Simulation summary

| Formula | Symmetry | System | Functional | Remark | Result |
|---|---|---|---|---|---|
| surface formed by adsorbing 8.7 HCl per nm² on hydroxylated MgO(111) with 13.1 bridging OH groups per nm² | - | removal of one surface atom as H2O(g), A = 0.92 nm² per surface cell | HSE06//r2SCAN+rVV10 | not checked against measurements; a rebuilt layer, which a real surface needn't reach; an upper bound | E$_{removal}$ (easiest site found, any ligands from the surface) 0.82 eV |
| W_Al at the NiAl(110)//Ru(0001) CSL interface | - | area per solute 0.93 nm², surface cell ratio 8:15, relative rotation 30°, residual Ru strain -0.2% / -2.2% | r²SCAN | this method missed its lab check; an idealized interface, with no sites tried inside the Ru; the conductor would break within itself first | free-surface minus interface segregation energy per solute atom (Rice-Wang, negative = embrittling), with the solute on the Ru fracture surface 2.54 eV; change in ideal work of separation per area, solute remaining on the Ru surface 0.44 J/m2 |
| Si(100)-(2×1):H,OH with one of each on every dimer and all OH along the same edge of the row | - | F atom (in a molecule with no bond to the surface; bonded to Cl) of intact adsorbed ClF3, areal coverage of 0.85 per square nanometer | PBEsol ΔSCF on r2SCAN+rVV10 geometries | not checked against measurements; the surface is metastable, as it has a lower form; at best metastable, as a reacted form is lower; less sure, as electrons probably drifted into a level that the hole pulls down; a charge-transfer final state, so the main line may lie higher | E$_{B}$(F 1s) − E$_{B}$(F 1s of gaseous ClF$_{3}$, site bonded to Cl at 1.61 Å) -5.68 eV |
| step Rh(1,5-COD)(Cp)* + O* ⟶ Rh(cyclo[CH$_{2}$CH$_{2}$CHCHCH$_{2}$CHCHCH])(Cp)* + OH* on the (100) surface of Rh | - | cod: 1,5-cyclooctadiene | harmonic transition-state theory on optB88-vdW//rev-vdW-DF2 | the same calculation in rev-vdW-DF2 missed its lab check on barriers; an adsorbate's ring lies on the surface, and has nearly left its metal; a lower path, on which other bonds change too, may exist | log₁₀(k_−1/s⁻¹), reverse step, per site with θ = 1 for each reacting adsorbate, T = 300 °C -13.4 |
| cubic TaC | Fm$\bar{3}$m, #225 | He bound to the C vacancy, He coordinated by 3 Ta and 3 C, vacancy formation energy included, He referenced to He gas and removed C to elemental C | r²SCAN | not checked against measurements | solution energy without ZPE correction 4.44 eV; zero-point-corrected energy of solution ΔE$_{sol}$ 4.52 eV |
| the reaction Si2H6* → SiH3SiH2* + H* on Si-terminated NbSi2(10-12) precovered with 5.2 I per nm² | - | 1.53 nm² cell | r2SCAN+rVV10//rev-vdW-DF2 | the same calculation in rev-vdW-DF2 missed its lab check on clean surfaces' barriers; the layer rearranges into a higher form than its reference, and a lower one may exist; any barrier to entering the layer is left out; no saddle, as the path falls straight to the products; the top lies below the separated reactants or products | E$_{max}$(proposed path) − E(gas-phase reactant) -0.47 eV |
| baddeleyite-type HfO$_{2}$ | - | In–Nb complex (In$_\text{Hf}$–Nb$_\text{Hf}$), charge state +1, total spin 1/2, approximate point group C1 | PBEsol on HSE06 geometries | - | spin population summed over all Hf atoms -0.04 electrons; spin population summed over all In atoms 0.00 electrons; spin population summed over all Nb atoms 0.00 electrons; spin population summed over all O atoms 1.05 electrons |
| O interstitial in amorphous In-Ga-Zn-O (In:Ga:Zn = 1:1:4) | - | site that relaxes to a peroxide ion in charge state 0, with one O bonded to Zn at 2.00 Å and In at 2.20 Å and the second O to two Zn at 1.97 and 1.99 Å, E$_{F}$ = E$_{CBM}$, μ referenced to ½O$_{2}$ | r²SCAN | a learned potential made the glass; not checked against measurements, and a related check on crystals missed; one site in one model | defect formation energy E^f[X^q] for q = 0 0.52 eV |
| Si- and Ti-codoped o-ZrO$_{2}$ (Pca2₁), Si at 3.12% and Ti at 3.12% of the cation sublattice | - | fully relaxed, single Zr$_{30}$SiTiO$_{64}$ SQS | r2SCAN+rVV10 | the polar phase is strongly distorted | average volume per cation 33.90 Å3; avg. polar displacement of anions vs. ideal fluorite lattice sites 0.175 Å |
| SiO$_{2}$(101) (α-cristobalite, 4.9 single silanols/nm²) | - | band of the O-H stretch of weakly hydrogen-bonded OH bonded to Hf and Si (one mode per cell) at the reacting site after the step Si-O-H* + HfCl4 → Si-O-HfCl3* + HCl (earlier: SiCl4 binds at O-H and loses Cl as HCl, then H2O replaces the grafted group's Cl with OH, releasing HCl (three times)), A$_{cell}$ = 1.6 nm² | PBEsol | the product may have lower forms | mean bond distance of the stretching bonds 0.988 Å |
| a-In–Ga–Zn–O with cation ratio In:Ga:Zn = 3:1:1 | - | O atom (bonded to 2 In, 1 Ga and 1 Zn; 3.04 Å from the defect) at an O vacancy holding one H (charge -1; as H on metal; the missing O was bonded to 2 In and 2 Zn; nearest metals Zn at 1.7 Å, Zn at 1.9 Å, In at 2.4 Å, Zn at 2.5 Å and Ga at 3.2 Å) | LAK on r2SCAN geometries | such values missed their lab check; a learned potential made the glass; it may ionize in a larger cell; metals trap two of the electrons, and in HSE06 such forms are almost never as stable as charge +1; includes a lasting rearrangement of the glass | ¹⁷O quadrupolar coupling constant C_Q 1.74 MHz |
| second intermediate in the aqueous cleavage of the Si-Sb bond of SiH2(OH)-SbH2 (a cluster model of antimony-doped silicon) by water (helped by NH3) | - | 3 further explicit waters, etchant at 1 mol/L, associative path; at this point: with the bond broken and a new group on the center | B3LYP-D4/C-PCM | - | Si–Sb distance to the leaving group 4.472 Å |
| O vacancy with extra H near the As-terminated In$_{0.5}$Ga$_{0.5}$As(001)/Al$_{2}$O$_{3}$ interface | - | depth 2.8 Å into a-Al$_{2}$O$_{3}$ above interface 1, the upper In$_{0.5}$Ga$_{0.5}$As(001) face with As termination | HSE06 | one site in one model; shallow levels aren't counted | thermodynamically stable charge state for all Fermi levels in the In$_{0.5}$Ga$_{0.5}$As gap 1 e |
| Y- and Mo-codoped o-HfO$_{2}$ (Pca2₁), Y at 6.25% and Mo at 3.12% of the cation sublattice | - | fully relaxed, single Hf$_{29}$Y$_{2}$MoO$_{64}$ SQS | PBEsol | not checked against measurements | a lattice parameter 5.241 Å; lattice constant b 5.033 Å; c lattice parameter 5.057 Å |
| isolated Pd adatom on Cu(110) | - | - | r2SCAN+rVV10 | - | distance to the closest Cu atom at the energetically most favorable site 2.47 Å; height above the topmost atom of the clean surface at the most stable adsorption site 1.26 Å; Bader partial charge at the energetically preferred site -0.31 e; magnitude of the adatom's Hirshfeld magnetic moment (spin only) at the lowest-energy site 0.00 Bohr magnetons |
| H interstitial in amorphous In-Si-Zn-O (In:Si:Zn = 3:1:2) | - | site-averaged | DD-PBE0 | a learned potential made the glass; not checked against measurements; in r2SCAN it would probably ionise first at some sites; a larger cell would probably lower r2SCAN's barrier at some sites | minimum barrier for a single hop converting M–H to hydroxyl, q = -1 1.08 eV |